Calculated properties

amorphous Ga-Zn oxide (Ga:Zn = 1:2), O atom (neighbours Ga at 1.91 Å (which has 4 O), Zn at 2.00 Å (4 O), Zn at 2.00 Å (4 O), Zn at 2.04 Å (4 O)), defect-free, quenched sample 5, 1 eV broadening, energy scale calibrated to ZnO's measured peak by LAK with a full core hole on r2SCAN geometries (remark: not checked against measurements; a learned potential made the glass) -> cross section at the 1st of 2 maxima in the O K-edge NEXAFS spectrum 1.15 Mb, σ_peak (O K-edge, 2nd of 2 peaks) 0.89 Mb
amorphous In-Ga-Zn oxide (In:Ga:Zn = 1:4:1), O atom (neighbours Ga at 1.94 Å (which has 4 O), Ga at 1.95 Å (4 O), Ga at 2.06 Å (5 O), Zn at 2.31 Å (5 O)), defect-free, quenched sample 1, 1 eV broadening, energy scale calibrated to ZnO's measured peak by LAK with a full core hole on r2SCAN geometries (remark: not checked against measurements; a learned potential made the glass) -> height of the only peak in the O K-edge absorption cross-section 1.48 Mb
amorphous InGaZnO4 (cooled at 270 K/ps), O atom (neighbours Ga at 1.84 Å (which has 4 O), Zn at 1.94 Å (4 O), Zn at 1.97 Å (4 O), In at 2.52 Å (6 O)), defect-free, quenched sample 5, 1 eV broadening, energy scale calibrated to ZnO's measured peak by r2SCAN with half a core hole (remark: not checked against measurements; a learned potential made the glass) -> cross section at the 1st of 3 maxima in the O K-edge NEXAFS spectrum 1.42 Mb, σ_peak (O K-edge, 2nd of 3 peaks) 1.02 Mb, O K-edge XANES intensity at the top of peak 3 of 3 (as a cross section) 0.46 Mb
a-InZnO (In:Zn = 1:5), O atom (neighbours Zn at 1.96 Å (which has 4 O), Zn at 2.01 Å (4 O), Zn at 2.06 Å (4 O), Zn at 2.08 Å (5 O)), quenched sample no. 3, free of defects, convolved with a 1 eV broadening function, energies calibrated on the observed peak of ZnO by r2SCAN with half a core hole (remark: not checked against measurements; a learned potential made the glass) -> cross section at the 1st of 3 maxima in the O K-edge NEXAFS spectrum 1.33 Mb, σ_peak (O K-edge, 2nd of 3 peaks) 0.97 Mb, O K-edge XANES intensity at the top of peak 3 of 3 (as a cross section) 0.60 Mb
amorphous phase of In-Ga-Zn-O with 2:3:1 cation stoichiometry, O atom (neighbours Ga at 1.91 Å (which has 5 O), Ga at 1.92 Å (6 O), Ga at 1.96 Å (6 O)), quenched sample no. 4, free of defects, convolved with a 1 eV broadening function, energies calibrated on the observed peak of ZnO by r2SCAN with half a core hole (remark: not checked against measurements; a learned potential made the glass) -> cross section at the 1st of 3 maxima in the O K-edge NEXAFS spectrum 1.09 Mb, σ_peak (O K-edge, 2nd of 3 peaks) 1.22 Mb, O K-edge XANES intensity at the top of peak 3 of 3 (as a cross section) 1.16 Mb
a-GaZnO (Ga:Zn = 1:5), O atom (neighbours Zn at 1.92 Å (which has 4 O), Zn at 1.96 Å (4 O), Zn at 2.04 Å (5 O), Zn at 2.07 Å (4 O)), quenched sample no. 3, free of defects, convolved with a 1 eV broadening function, energies calibrated on the observed peak of ZnO by r2SCAN with half a core hole (remark: not checked against measurements; a learned potential made the glass) -> cross section at the 1st of 2 maxima in the O K-edge NEXAFS spectrum 1.12 Mb, σ_peak (O K-edge, 2nd of 2 peaks) 0.93 Mb